Calculated properties

CaZrTi2O7 (C2), oxygen-site fluorine (F_O) (site 3 of 4), substitution level 1/21 by PBEsol -> substitution energy 0.74 eV
Pt5SnSb (P4/mmm), antimony-site cadmium (Cd_Sb), substitution level 1/4 by r2SCAN -> substitution energy 0.28 eV
Zr4IrRh2Co (Pm) by PBEsol -> density of states N(E) averaged over approximately EF ± 0.4 eV 0.659 states/eV per atom, alloy formation enthalpy from the Pm parent compounds Zr4Rh3Co and Zr4Ir3Co -5.093 meV per atom
(11-20)-oriented Ba2AuCuAs2 surface (P-6m2), 4.4 Å thick by r2SCAN -> EA 2.08 eV